Computed values

1. SrZr(PO4)2 (space group P-1), (010) surface, ending in Sr over O, from the bulk band edges: r2SCAN CBM depth below vacuum 0.54 eV
2. monoclinic KGdPdO3(001) surface (space group C2/m), outermost layer K, subsurface O, from the bulk band edges: HSE06 CBM depth below vacuum 0.67 eV
3. monoclinic Cu(NH3)2Br(001) surface (space group C2/c), outermost layer H, subsurface half a layer of Cu and NH, from the bulk band edges: r2SCAN+rVV10 CBM depth below vacuum 1.35 eV
4. tetragonal In4GeSb2Te(001) surface (space group I-42m), outermost layer half a layer of In, subsurface 2 Sb, from the bulk band edges: HSE06 CBM depth below vacuum 4.24 eV
5. hexagonal elpasolite Cs2NaAlF6(0001) surface, outermost layer half a layer of Na, subsurface Cs, from the bulk band edges: HSE06 CBM depth below vacuum -1.55 eV
6. sodium cyanide phase III(111) surface, outermost layer N, subsurface Na, from the bulk band edges: r2SCAN CBM depth below vacuum 1.44 eV
7. orthorhombic BaMnS2(100) surface (space group Cmcm), outermost layer BaMnS2, subsurface BaMnS2, from the bulk band edges: r2SCAN+rVV10 CBM depth below vacuum 2.72 eV
8. monoclinic dipotassium tetrachlorocobaltate(100) surface (space group P21/c), outermost layer K, subsurface Cl, from the bulk band edges: HSE06 CBM depth below vacuum 1.82 eV
9. α-GaPO4 (space group P3121), (10-11) surface, ending in half a plane of Ga over GaO, from the bulk band edges: r2SCAN CBM depth below vacuum 3.73 eV
10. SrMgSi2P4 (space group I-4), (100) surface, ending in P over P and SrMgSi2, from the bulk band edges: r2SCAN CBM depth below vacuum 4.09 eV
11. Ti2Pd2InBi (space group I-42d), (211) surface, ending in half a plane of TiIn over Pd, TiBi and Pd, from the bulk band edges: r2SCAN CBM depth below vacuum 3.83 eV
12. monoclinic ordered In1.75Ga0.25O3(21-1) surface (space group C2/c), outermost layer 3 O, subsurface 2 O, from the bulk band edges: r2SCAN CBM depth below vacuum 5.14 eV
13. monoclinic lead(II) titanate(110) surface (space group P2/c), outermost layer O, subsurface PbTi, from the bulk band edges: HSE06 CBM depth below vacuum 2.89 eV
14. GaAlF6 (space group R-3), (01-12) surface, ending in F over 2 F, from the bulk band edges: r2SCAN CBM depth below vacuum 4.79 eV
15. monoclinic AgMgNiF6(001) surface (space group C2/c), outermost layer 3 F, subsurface MgNi, from the bulk band edges: r2SCAN+U CBM depth below vacuum 8.97 eV
16. orthorhombic PbC2O4·2H2O(011) surface (space group Pnma), outermost layer H (out of OH), subsurface O (out of OH) and H, from the bulk band edges: r2SCAN+rVV10 CBM depth below vacuum 2.74 eV
17. orthorhombic CsFe2Se3(010) surface (space group Cmcm), outermost layer Cs, subsurface Se, from the bulk band edges: r2SCAN+rVV10 CBM depth below vacuum 3.38 eV
18. orthorhombic YCuO3(010) surface (space group Pbcm), outermost layer YO2, subsurface Cu, from the bulk band edges: r2SCAN CBM depth below vacuum 4.84 eV
19. beta-lithium ammonium sulphate(010) surface (space group Pna21), outermost layer H, subsurface H, NO and 2 H, from the bulk band edges: r2SCAN CBM depth below vacuum 0.41 eV
20. triclinic Ge7Si25(110) surface (space group P1), outermost layer Ge4Si4, subsurface Ge2Si6, from the bulk band edges: r2SCAN CBM depth below vacuum 4.21 eV
21. orthorhombic barium hydroxide bromide(100) surface (space group Pnma), outermost layer Br, subsurface O, from the bulk band edges: HSE06 CBM depth below vacuum 2.01 eV
22. MgZn4Se5 (space group P3m1), (10-10) surface, ending in Mg2Zn3Se5 over Zn5Se5, from the bulk band edges: r2SCAN CBM depth below vacuum 3.85 eV
23. monoclinic indium orthoniobate(001) surface (space group C2/m), outermost layer O, subsurface O and InO, from the bulk band edges: HSE06 CBM depth below vacuum 2.57 eV
24. Ag2MgSnS4 (space group I-4), (110) surface, ending in half a plane of AgMg over S, from the bulk band edges: HSE06 CBM depth below vacuum 5.06 eV
25. rhombohedral BiCr3(BO3)4(01-12) surface (space group R32), outermost layer O, subsurface CrBO (out of BiCrB2O2), O and O, from the bulk band edges: r2SCAN+U CBM depth below vacuum 3.15 eV
26. orthorhombic SrTiSi2O7(010) surface (space group Cmcm), outermost layer Sr, subsurface 4 O, from the bulk band edges: r2SCAN CBM depth below vacuum 1.79 eV
27. triclinic MnSnF4(1-11) surface (space group P-1), outermost layer F, subsurface F and F, from the bulk band edges: r2SCAN+U CBM depth below vacuum 3.10 eV
28. half-Heusler TaCoSn(110) surface, outermost layer TaCoSn, subsurface TaCoSn, from the bulk band edges: r2SCAN CBM depth below vacuum 3.70 eV
29. monoclinic AgVP2O7(001) surface (space group P21/c), outermost layer 2 O, subsurface P2O, 2 O and O, from the bulk band edges: HSE06 CBM depth below vacuum 6.67 eV
30. NdP5 (space group P21/m), (110) surface, ending in half a plane of P over P and P, from the bulk band edges: HSE06 (remark: 4f levels left out) CBM depth below vacuum 4.62 eV
31. Aurivillius-phase strontium bismuth tantalum oxide(100) surface (space group Cmc21), outermost layer half a layer of O, subsurface Bi, from the bulk band edges: HSE06 CBM depth below vacuum 4.80 eV; vs experimental value: SrBi2Ta2O9 (Cmc21): electron affinity 3.4 eV (film, XPS)
32. Ni(OH)2 (space group P-3m1), (01-13) surface, ending in 0.5 H (out of NiH2) over half a plane of O, Ni0.5H0.5 (out of NiH2), half a plane of O, half a plane of O, Ni0.5H1.5 (out of NiH2), half a plane of O, O, NiH1.5 (out of NiH2) and O, from the bulk band edges: HSE06 CBM depth below vacuum 0.17 eV